DFT results

When a C atom (in C4H8O; bonded to 2 H and 2 C; one of 2 alike) of reacted butanal (inserted into a surface Si-O bond) on surface of dried amorphous SiO2, with exposed Si atoms under strain and 1.4 free OH per square nanometre (surface coverage 0.69 nm⁻²) is calculated with HSE06 ΔSCF on r2SCAN+rVV10 geometries (remark: its lab check passed, but had no case like this; one small patch, and a learned potential made the glass; the surface is metastable, as it has a lower form; other products may be lower), the core-level C 1s binding energy (from the vacuum level of the adsorbate-free surface, calibrated to one measured line) is 290.33 eV.

We ran r2SCAN ΔSCF on r2SCAN+rVV10 geometries on a C atom (in C2H6N; bonded to 3 H and N; one of 2 alike) of the adsorbed product of the step SiMe3(NMe2) → SiMe3* + NMe2* on clean TiN(100) (surface coverage 0.86 nm⁻²) (remark: its lab check passed, but had no case like this; the product may have lower forms; the hole is probably overscreened in this small cell) and found that its core-level C 1s binding energy (from the Fermi level, calibrated to one measured line) is 286.27 eV.

When a C atom (in C6H18HfN3; bonded to 3 H and N; one of 6 alike) of the adsorbed product of the step N-H* + Hf(NMe2)4 → N-Hf(NMe2)3* + HNMe2 on amine-functionalized monoclinic HfO2(001) bearing 3.8 bridging NH2 and 3.8 bridging OH groups per square nanometer (surface coverage 0.95 nm⁻²) is calculated with r2SCAN ΔSCF on r2SCAN+rVV10 geometries (remark: its lab check passed, but had no case like this; the surface is metastable, as it has a lower form; the product may have lower forms), the core-level C 1s binding energy (from the vacuum level of the adsorbate-free surface, calibrated to one measured line) is 289.75 eV.

We ran r2SCAN ΔSCF on r2SCAN+rVV10 geometries on a C atom (in C9H21O3Ti; bonded to H, O and 2 C; one of 3 alike) of the adsorbed product of the step N-H* + Ti(OiPr)4 → N-Ti(OiPr)3* + iPrOH on (0001) surface of β-Si3N4 with NH2 and NH coverages of 6.0 and 6.0 nm⁻² (surface coverage 0.67 nm⁻²) (remark: its lab check passed, but had no case like this; the product may have lower forms) and found that its core-level C 1s binding energy (from the vacuum level of the adsorbate-free surface, calibrated to one measured line) is 290.79 eV.

We ran PBEsol ΔSCF on r2SCAN+rVV10 geometries on a C atom (bonded to H and 2 O) of intact adsorbed HCOOH on a-Al2O3 (7.2 OH/nm²) (surface coverage 0.90 nm⁻²) (remark: one small patch, and a learned potential made the glass; the surface is metastable, as it has a lower form; at best metastable, as a reacted form is lower; less sure, as electrons probably drifted into a level that the hole pulls down) and found that its core-level C 1s binding energy (from the vacuum level of the adsorbate-free surface, calibrated to one measured line) is 294.77 eV.

We ran r2SCAN ΔSCF on r2SCAN+rVV10 geometries on a C atom (bonded to 2 H and 2 C; the lower in binding energy of 2 such) of gaseous butanethiol (BuSH) (isolated molecular species) and found that its core-level C 1s binding energy (from the vacuum level, calibrated to one measured line) is 290.65 eV, its core-level C 1s binding-energy shift (relative to C bonded to 4 H in gaseous CH4) is -0.20 eV, its initial-state part of the C 1s shift (relative to C bonded to 4 H in gaseous CH4) is 0.69 eV and its final-state (screening) part of the C 1s shift (relative to C bonded to 4 H in gaseous CH4) is -0.89 eV.

When a C atom (in CO; bonded to O, and to Ge of the surface) of reacted Mo(CO)6 (split into C5MoO5 (on Ge) and CO (on Ge)) on clean Ge(100)-p(2×2) with buckled dimers (surface coverage 0.78 nm⁻²) is calculated with r2SCAN ΔSCF on r2SCAN+rVV10 geometries (remark: its lab check passed, but had no case like this; other products may be lower; less sure, as electrons probably drifted into a level that the hole pulls down), the core-level C 1s binding energy (from the vacuum level of the adsorbate-free surface, calibrated to one measured line) is 291.53 eV.

We ran PBEsol ΔSCF on r2SCAN+rVV10 geometries on a C atom (bonded to 2 O and C, and to Ru of the surface) of intact adsorbed CF3COOH on bare RuAl(110) (coverage 1.00 per nm²) (remark: its lab check passed, but had no case like this) and found that its core-level C 1s binding energy (from the Fermi level, calibrated to one measured line) is 287.06 eV.

We ran PBEsol ΔSCF on r2SCAN+rVV10 geometries on a C atom (bonded to 2 H, N and C; C-N 1.46 Å, C-C 1.54 Å) of gaseous bis(1-dimethylamino-2-methyl-2-propoxo)germanium (Ge(dmamp)2) (isolated molecular species) and found that its core-level C 1s binding energy (from the vacuum level, calibrated to one measured line) is 290.73 eV and its core-level C 1s binding-energy shift (relative to C bonded to 4 H in gaseous CH4) is -0.11 eV.

We ran PBEsol ΔSCF on r2SCAN+rVV10 geometries on a C atom (bonded to H, 2 C and Ir; C-C 1.43 Å, C-Ir 2.24 Å; one of 2 alike) of gaseous (1,5-cyclooctadiene)(ethylcyclopentadienyl)iridium (Ir(EtCp)(cod)) (isolated molecular species) (remark: its lab check passed, but lacked some of these elements) and found that its core-level C 1s binding energy (from the vacuum level, calibrated to one measured line) is 290.03 eV and its core-level C 1s binding-energy shift (relative to C bonded to 4 H in gaseous CH4) is -0.81 eV.

We ran r2SCAN ΔSCF on r2SCAN+rVV10 geometries on a C atom (in C6H13S; bonded to 2 H and 2 C; C-C 1.52 to 1.53 Å) of reacted HexSH (split into C6H13S (on Mo) and H (on Mo)) on Mo(110)-(2×1)-O (θ = 1/2, 3-fold hollow sites) (surface coverage 0.89 nm⁻²) (remark: its lab check passed, but had no case like this; other products may be lower) and found that its core-level C 1s binding energy (from the Fermi level, calibrated to one measured line) is 284.96 eV.

We ran RPBE ΔSCF on r2SCAN+rVV10 geometries on a C atom (in C3H9Si; bonded to 3 H and Si; one of 3 alike) of reacted SiMe3Cl (split into C3H9Si (on Pt) and Cl (on Pt)) on clean (111) surface of platinum (surface coverage 0.94 nm⁻²) (remark: its lab check passed, but had no case like this; other products may be lower) and found that its core-level C 1s binding energy (from the Fermi level, calibrated to one measured line) is 283.01 eV.

We ran PBEsol ΔSCF on r2SCAN+rVV10 geometries on a C atom (bonded to O, and to Ru of the surface) of intact adsorbed CO on Ru(0001) with a quarter monolayer of atomic oxygen adsorbed at hcp hollows in a (2×2) arrangement (surface coverage 0.99 nm⁻²) and found that its core-level C 1s binding energy (from the Fermi level, calibrated to one measured line) is 285.64 eV.

We ran PBEsol ΔSCF on r2SCAN+rVV10 geometries on a C atom (in C3H7Cl2Si; bonded to 2 H and 2 C) of the adsorbed product of the step Si-H* + Si(nPr)Cl3 → Si-Si(nPr)Cl2* + HCl on Si(100)-(2×1):H with H–Si–Si–H dimers (surface coverage 0.85 nm⁻²) (remark: its lab check passed, but had no case like this; the product may have lower forms) and found that its core-level C 1s binding energy (from the vacuum level of the adsorbate-free surface, calibrated to one measured line) is 289.50 eV.

When a C atom (in C2H6Al; bonded to 2 H and Al, and to Si of the surface) of reacted AlMe3 (split into C2H6Al (on Ni and Si) and CH3 (on Si)) on bare NiSi(010), in the setting Pnma, whose b is the shortest axis (coverage 0.89 per nm²) is calculated with r2SCAN ΔSCF on r2SCAN+rVV10 geometries (remark: its lab check passed, but had no case like this; the thin slab distorts; the surface is metastable, as it has a lower form; other products may be lower), the core-level C 1s binding energy (from the Fermi level, calibrated to one measured line) is 282.37 eV.

We ran PBEsol ΔSCF on r2SCAN+rVV10 geometries on a C atom (bonded to 2 H and 2 C; C-C 1.53 Å; one of 2 alike) of gaseous cyclohexene (isolated molecular species) and found that its core-level C 1s binding energy (from the vacuum level, calibrated to one measured line) is 290.50 eV and its core-level C 1s binding-energy shift (relative to C bonded to 4 H in gaseous CH4) is -0.34 eV.

We ran PBEsol ΔSCF on r2SCAN+rVV10 geometries on a C atom (in C2H6Al; bonded to 3 H and Al) of reacted AlMe2Cl (split into C2H6Al (on W) and Cl (on W)) on clean (110) surface of tungsten (surface coverage 0.88 nm⁻²) (remark: its lab check passed, but had no case like this; other products may be lower) and found that its core-level C 1s binding energy (from the Fermi level, calibrated to one measured line) is 283.33 eV.

When a C atom (in C3H5O; bonded to 2 H and 2 C) of reacted EtCOOH (split into C3H5O (on Ir and O) and OH (on Ir)) on O-covered Ir(111) (0.25 ML, fcc sites, 2×2) (surface coverage 0.98 nm⁻²) is calculated with r2SCAN ΔSCF on r2SCAN+rVV10 geometries (remark: its lab check passed, but had no case like this; other products may be lower), the core-level C 1s binding energy (from the Fermi level, calibrated to one measured line) is 284.61 eV.

We ran r2SCAN ΔSCF on r2SCAN+rVV10 geometries on a C atom (in C6H6N; bonded to H and 2 C; one of 5 alike) of the adsorbed product of the step OH* + aniline → NHPh* + H2O on hydroxylated MgO(111), with 13.1 bridging OH per nm² (coverage 1.09 per nm²) (remark: the product may have lower forms) and found that its core-level C 1s binding energy (from the vacuum level of the adsorbate-free surface, calibrated to one measured line) is 287.05 eV.

When a C atom (in C5H8InO3; bonded to O and 2 C; one of 2 alike) of the adsorbed product of the step O-In(acac)2* + H2O → O-In(OH)(acac)* + Hacac (earlier: In(acac)3 binds at O-H and loses acac as Hacac) on a-InGaZnO4 (6.9 OH/nm²) (surface coverage 0.86 nm⁻²) is calculated with HSE06 ΔSCF on r2SCAN+rVV10 geometries (remark: its lab check passed, but had no case like this; one small patch, and a learned potential made the glass; the surface is metastable, as it has a lower form; the product may have lower forms), the core-level C 1s binding energy (from the vacuum level of the adsorbate-free surface, calibrated to one measured line) is 291.98 eV.

We ran r2SCAN ΔSCF on r2SCAN+rVV10 geometries on a C atom (bonded to 3 H and Si; one of 3 alike) of intact adsorbed SiMe3Cl on clean (111) surface of copper (surface coverage 1.14 nm⁻²) (remark: its lab check passed, but had no case like this; the hole is probably overscreened in this small cell) and found that its core-level C 1s binding energy (from the Fermi level, calibrated to one measured line) is 284.39 eV.

We ran PBEsol ΔSCF on r2SCAN+rVV10 geometries on a C atom (bonded to 2 H and 2 C; C-C 1.52 Å) of intact adsorbed BuSH on clean (111) surface of rhodium (surface coverage 1.01 nm⁻²) (remark: its lab check passed, but had no case like this; at best metastable, as a reacted form is lower) and found that its core-level C 1s binding energy (from the Fermi level, calibrated to one measured line) is 284.49 eV.

We ran r2SCAN ΔSCF on r2SCAN+rVV10 geometries on a C atom (in C5MoO5; bonded to O and Mo, and to 3 Co of the surface; one of 2 alike) of reacted Mo(CO)6 (split into C5MoO5 (on Co) and CO (on Co)) on bare Co(0001) (coverage 1.19 per nm²) (remark: its lab check passed, but had no case like this; other products may be lower) and found that its core-level C 1s binding energy (from the Fermi level, calibrated to one measured line) is 285.14 eV.

We ran r2SCAN ΔSCF on r2SCAN+rVV10 geometries on a C atom (bonded to H, N and 2 C; one of 6 alike) of gaseous tris(N,N'-diisopropylformamidinato)indium (In(iPr-fmd)3) (isolated molecule) (remark: its lab check passed, but lacked some of these elements) and found that its core-level C 1s binding energy (from the vacuum level, calibrated to one measured line) is 290.88 eV, its core-level C 1s binding-energy shift (relative to C bonded to 4 H in gaseous CH4) is 0.04 eV, its initial-state part of the C 1s shift (relative to C bonded to 4 H in gaseous CH4) is 1.36 eV and its final-state (screening) part of the C 1s shift (relative to C bonded to 4 H in gaseous CH4) is -1.32 eV.

We ran HSE06 ΔSCF on r2SCAN+rVV10 geometries on a C atom (bonded to H and C; one of 2 alike) of gaseous acetylene (C2H2) (isolated molecule) and found that its core-level C 1s binding energy (from the vacuum level, calibrated to one measured line) is 291.40 eV and its core-level C 1s binding-energy shift (relative to C bonded to 4 H in gaseous CH4) is 0.56 eV.

When a C atom (bonded to H and 2 C; one of 4 alike) of intact adsorbed benzotriazole on bare C54-TiSi2(001) (coverage 0.64 per nm²) is calculated with PBEsol ΔSCF on r2SCAN+rVV10 geometries (remark: its lab check passed, but had no case like this; the thin slab distorts; the surface is metastable, as it has a lower form), the core-level C 1s binding energy (from the Fermi level, calibrated to one measured line) is 284.83 eV.

When a C atom (in C9H21O6Ti; bonded to 2 O and 2 C) of the adsorbed product of the step O-Ti(OiPr)3* + O3 → O-Ti(OiPr)2(OCMe2-OOOH)* (earlier: Ti(OiPr)4 binds at O-H and loses OiPr as iPrOH) on hydroxylated anatase TiO2(001), with 4.7 terminal OH per nm² (coverage 0.78 per nm²) is calculated with r2SCAN ΔSCF on r2SCAN+rVV10 geometries (remark: its lab check passed, but had no case like this; the real surface's full reconstruction is left out; the product may have lower forms), the core-level C 1s binding energy (from the vacuum level of the adsorbate-free surface, calibrated to one measured line) is 293.16 eV.